According to HSE06 (relaxed in HSE06) + transition-state theory with r2SCAN prefactors, an O vacancy occupied by two H in amorphous InGaZnO₄ (site mean) (remark: a learned potential made the glass; not checked against measurements) has a log10 of the hop rate (s⁻¹) for the lowest-barrier H jump between metal atoms, charge state 0, 100 °C of 2.9, a log10 of the hop rate (s⁻¹) for the lowest-barrier H jump between metal atoms, charge state 0, 250 °C of 5.9 and a log10 of the hop rate (s⁻¹) for the lowest-barrier H jump between metal atoms, charge state 0, 400 °C of 7.5. At the rev-vdW-DF2 level, the reaction SiSiSi* → Si2* + Si* on Ru(10-15) (remark: this method missed its lab check; an adsorbate's atoms are at most weakly bonded to each other; the barrier may be too low, as DFT didn't follow the whole path) shows a transition-state energy relative to the adsorbed reactant of 0.99 eV. According to ωB97M-V//ωB97X-D3(BJ), dissociative electron ionisation of an isolated TeO₂Cl molecule giving neutral TeOCl, O⁺ and 2 outgoing electrons (remark: not checked against measurements) has a thermochemical threshold at 0 K of 16.08 eV. According to r2SCAN+rVV10, anatase TiO2 with 2 Ga for Ti and 1 W for Ti in 16 formula units (lowest arrangement found, stress-free, space group P-4m2, the ideal anatase cell's axes a ≤ b) (remark: not checked against measurements) has an a-axis length of 3.773 Å, a b of 3.773 Å, a cell parameter along the c axis of 9.594 Å and a volume per formula unit of 34.14 Å3. At the r2SCAN+rVV10 level, the Mo(111)/w-AlN(0001)/Mo(111) capacitor in short circuit (8 cation monolayers, single-domain state, abrupt contacts to body-centred cubic Mo strained onto the film) (remark: not checked against measurements) shows a bulk ⟨Δz⟩ (mean out-of-plane polar cation–anion offset) of 0.59 Å. At the B2GP-PLYP-D3(BJ)//ωB97X-D3(BJ) level, gaseous HNSi (name: iminosilylene) (remark: not checked against measurements; more diffuse functions might bind the anion more; the ion is at best metastable) shows a VDE of the anion of 0.16 eV. According to HSE06 ΔSCF, a C atom (bonded to 4 Si at 1.85 to 1.89 Å; 1.8 Å into the 3C-SiC from the interface) in a stack of SiO2 on 3C-SiC(001) (remark: atoms' shifts narrowly missed their lab check; one small model of the interface) has a core-level C 1s binding-energy shift (relative to the mean line inside the 3C-SiC) of 0.00 eV. At the PBEsol ΔSCF on r2SCAN+rVV10 geometries level, a surface Ta atom (bonded to 5 N, and to Cl of the adsorbate; 0.5 Å below the adsorbate-free surface's top heavy atom) beside reacted SiMe3Cl (split into C3H9Si (on Ta) and Cl (on Ta)) on TaN(100) (cubic, clean, distorted) (0.65 nm⁻² coverage) (remark: its lab check passed, but had no case like this; the thin slab distorts; the surface is metastable, as it has a lower form; the slab is probably too thin, so it may be 0.4 eV off; other products may be lower) shows a Ta 4f7/2 relative binding energy (substrate line set to zero) of -0.04 eV. At the transition-state theory on HSE06-D3(BJ)//r2SCAN+rVV10 level, the reaction Si-H* + SiHCl3 → Si-Cl* + SiH2Cl2 (ligand's swap with surface hydrogen) on Si(100)-(2×1) with a monolayer of hydrogen (one H on every dimerized Si) (1.18 nm² surface cell) (remark: not checked against measurements) shows a log10 of the first-order rate constant in s⁻¹ for barrier crossing from the adsorbed state at 300 °C of -1.2 and a log10 of the first-order rate constant in s⁻¹ for barrier crossing from the adsorbed state at 400 °C of 0.8. According to rev-vdW-DF2, formation of cyclo[CCCHCH(O)CHCH]* and H* from cyclo[CCHCHCH(O)CHCH]* on the Mo(110) facet (remark: not checked against measurements) has an energy of reaction with all species adsorbed separately of -0.58 eV. According to DFT-HSE06, a Ba dopant on a Ge site in ordered Ge₀.₂₅Si₀.₇₅ [P4̄m2, No. 115] (ordered alloy) (remark: a charge may not be stable; this method missed its lab check) has a (-/2-) level relative to the valence band maximum of 0.90 eV and a (-/2-) level's depth below the conduction band minimum of 0.02 eV. At the harmonic transition-state theory on optB88-vdW//rev-vdW-DF2 level, adsorbed NO splitting into N* and O* on Si-terminated MnP-type RhSi(011) (cell axes ordered b < a < c) (remark: the same calculation in rev-vdW-DF2 missed its lab check on barriers) shows a log10 of the forward rate constant in s⁻¹ at 200 °C of 9.7, a log10 of the forward rate constant in s⁻¹ at 300 °C of 10.3, a log10 of the forward rate constant in s⁻¹ at 400 °C of 10.8 and a lg(k_rev/s⁻¹) at 300 °C, site-normalised, unit coverages of -0.5. According to ωB97M-V//ωB97X-D3(BJ), the gas-phase dissociation GaMe(NMe2)2⁺ → Ga(NMe2)2⁺ + CH3 (remark: not checked against measurements) has an E_diss at 0 K of 2.23 eV. According to HISS, near-interfacial O_i defect in an a-HfO₂/a-InGaZn₄O₇ stack (depth of 1.2 Å in amorphous HfO₂ from interface 1, 2 O neighbor(s) in charge state +2, 2 Hf and 1 Zn neighbor(s) in charge state -2) (remark: one site in one model; a metastable level in HSE06; the glass itself may hold the carrier; the defect moves or rebonds away from this site; the same calculation in HSE06 missed its lab check) has a (+1/0) charge transition level above the a-InGaZn₄O₇ VBM of 0.80 eV and a (0/-1) charge transition level above the a-InGaZn₄O₇ VBM of 2.88 eV. At the DFT-HSE06 level, a Si atom (bonded to 1 H at 1.50 Å, 2 O at 1.64 Å and 1 Si at 2.28 Å; bonded to the added H; 0.4 Å into the amorphous SiO2 from the interface) at interstitial H (charge 0; spin moment 1 μB; 0.1 Å into the Si from the interface) in a stack of model structure 2 for the SiO₂-on-Si(001) system (remark: one small model of the interface) shows a ground-state intrinsic atomic orbital (IAO) charge on the silicon atom of 1.17 e. According to transition-state theory on ωB97M-V//r2SCAN+rVV10, the reaction [C6H5N]H* + Hf(NEtMe)4 → [C6H5N]Hf(NEtMe)3* + HNEtMe (Hf(NEtMe)4 = tetrakis(ethylmethylamido)hafnium) at a full inhibitor layer of aniline (bound by aniline + OH* → C6H6N* + H2O; 4.2 per nm²) on amorphous HfO₂ with 6.7 OH/nm² (in-plane cell area 1.19 nm², pressure of the gas 10 Pa) (remark: not checked against measurements; a higher saddle may lie on the way; an unconfirmed saddle; crowded by its periodic images; one patch of a glass that a learned potential made; with estimated vibrations) has a log10(net TOF / s⁻¹) at 150 °C, without competing reactions of -23.4, a log10(net TOF / s⁻¹) at 250 °C, without competing reactions of -20.3 and a log10(net TOF / s⁻¹) at 350 °C, without competing reactions of -18.2. At the DFT-r2SCAN level, the Σ9 (110)/(-7-78)[1-10] asymmetric tilt grain boundary in bcc Ta (remark: this method missed its lab check; may depend on the cell's size) shows a grain boundary energy per unit area of 1.390 J m⁻² and an excess volume per unit area of 0.18 Å. According to DFT-r2SCAN, an O atom (bonded to 3 In and 1 Ga; 2.73 Å from the defect) at interstitial H (charge -1; as H on metal; nearest metals In at 1.8 Å, Ga at 2.2 Å, Zn at 2.3 Å, In at 3.1 Å and In at 3.3 Å) in amorphous 3:1:2 indium-gallium-zinc oxide (remark: such values missed their lab check; a learned potential made the glass; usually not the lowest form at this charge) has a nuclear quadrupole coupling constant C_Q of ¹⁷O of -3.32 MHz and an asymmetry parameter η of the electric field gradient tensor of 0.59. According to ωB97M-V without VV10//ωB97X-D3(BJ), gaseous TaCl4Br (name: bromotetrachlorotantalum) has a magnitude of the dipole moment of 0.18 D. According to rev-vdW-DF2 with HSE06 band edges, a Sn dopant on a Ga site in CuAu-ordered Ga₀.₅Al₀.₅As (ordered alloy, chemical potentials referenced to the elemental phases) (remark: not checked against measurements) has a formation energy with the Fermi level at midgap of 0.98 eV and a lowest-formation-energy charge state at midgap of 1 e. According to DFT-r2SCAN, an O atom (bonded to 4 In; 2.85 Å from the defect) at an O vacancy (charge +2; the missing O was bonded to 3 In; nearest metals In at 2.3 Å, In at 2.5 Å, In at 3.0 Å, In at 3.2 Å and In at 3.3 Å) in amorphous In-Ga-Zn oxide (In:Ga:Zn = 5:1:6) (remark: not checked against measurements; a learned potential made the glass; includes a lasting rearrangement of the glass; without the cell's charged background, about 0.2 eV higher per unit of positive charge; with the core hole its sign may differ) has an O 1s binding energy shift without final-state effects, relative to the O average in the defect-free film of 0.44 eV and an initial-state O 1s core-level binding energy shift relative to the same atom in the defect-free structure of 0.43 eV. At the r2SCAN ΔSCF on r2SCAN+rVV10 geometries level, a C atom (bonded to 2 H, C and Al; one of 3 alike) of intact adsorbed AlEt3 on β-Si3N4(0001) with 6.0 NH2 and 6.0 NH per nm² (coverage 0.67 per nm²) (remark: not checked against measurements) shows a ΔE_B(C 1s) with C bonded to 2 H, C and Al in gas-phase AlEt3 as zero of -2.38 eV, an initial-state part of the C 1s shift (relative to C bonded to 2 H, C and Al in gaseous AlEt3) of -1.51 eV and a final-state (screening) part of the C 1s shift (relative to C bonded to 2 H, C and Al in gaseous AlEt3) of -0.87 eV. According to ωB97M-V//ωB97X-D3(BJ), the gas-phase bond fission of CHI₃ yielding CHI₂ + I (remark: not checked against measurements) has a BDE(0 K) of 1.84 eV. At the RPBE//r2SCAN+rVV10 level, the reaction CH4(g) → CH3* + H* (dissociative adsorption; CH3 goes to the Ga adatom and H to the N rest atom) at an adatom and the nearest rest atom (bare Ga and bare N) on clean GaN(0001̄) surface with gallium adatoms in a (2×2) arrangement (surface cell area 1.05 nm²) (remark: not checked against measurements) shows an E_ads before reaction (negative = bound) of 0.09 eV and an energy of reaction, from isolated reactants to product of -2.11 eV.